Calculated properties

trigonal MnO6SrW (#149) | MACE-MPA-0 (machine-learned potential) | average volume per atom 14.0 Å^3/atom
tetradymite-type Bi2SeTe2 (#166), +1.5% uniaxial strain parallel to [1-100] | MACE-MPA-0+D3(BJ) (machine-learned potential) | average volume per atom 32.2 Å^3/atom
rhombohedral Mg2Pb5Se2Te5 (#160), +1.5% (0001) biaxial strain | SevenNet-0 (machine-learned potential) | average volume per atom 31.5 Å^3/atom
rhombohedral ordered PbS0.25Te0.75 (#166) | PET-MAD-S 1.6 (machine-learned potential) | average volume per atom 32.8 Å^3/atom
rhombohedral GaO3Sc (#160) | MACE-MPA-0 (machine-learned potential) | average volume per atom 12.0 Å^3/atom
RhCoRu2Ni2 (Cm) | MACE-MPA-0 (machine-learned potential) | average volume per atom 12.6 Å^3/atom
orthorhombic AlBaCuSeTe2 (#36) | PET-OMat-S (machine-learned potential) | average volume per atom 27.8 Å^3/atom
cubic CaGeIn2 (#225) | GGA-PBEsol | average volume per atom 24.6 Å^3/atom